Task: estimate the hybrid DFT (HSE06) result for the point defect Mo_Sc (14-fold site) in orthorhombic Ge3Sc5 (space group Fmmm, #69) (1-in-20 replacement).
Answer: density of states within about 0.4 eV of the Fermi energy 0.591 states/eV per atom

Q: What does HISS give for monoclinic La4PPdSSe (space group P2/m, #10)?
A: The density of states within about 0.4 eV of the Fermi energy is 0.462 states/eV per atom, the polycrystalline shear modulus in the Voigt-Reuss-Hill approximation is 35.94 GPa, the VRH-averaged elastic modulus E is 92.88 GPa, the mixing energy relative to La4PdPS2 and La4PdPSe2 in the P2/m structure is -0.495 meV atom⁻¹, the isotropic Poisson ratio (VRH) is 0.292 and the longitudinal wave speed cL in a polycrystal is 4.489 km/s.

Task: estimate the hybrid DFT (HSE06) result for the point defect Hf_Zr in tetragonal AgNTi2Zr (space group P4/mmm, #123) (12.5% Hf doping).
Answer: density of states within about 0.4 eV of the Fermi energy 0.512 states/eV per atom

Q: What does HISS give for a (11-20) film of PbTe (t ≈ 11 Å, outermost Pb atoms replaced with Hg)?
A: The calculated energy gap is 0.76 eV.

Task: estimate the DFT (PBEsol) result for the point defect Y_Ti in cubic CTi2 (1-in-32 replacement).
Answer: ΔE_sub 1.60 eV

Task: estimate the PET-MAD-S 1.6+D3(BJ) (machine-learned potential) result for monoclinic BGaIn4P6 (space group Cm, #8).
Answer: volume 21.8 Å3/atom

Task: estimate the DFT (r2SCAN) result for cubic Ni5Ti (space group F-43m, #216).
Answer: formation energy -0.20 eV atom⁻¹

Task: estimate the HISS result for the (110) face of tetragonal Ir4Sc3Ti (space group P4/mmm, #123) (8.7 Å slab).
Answer: E_vac − EF 4.33 eV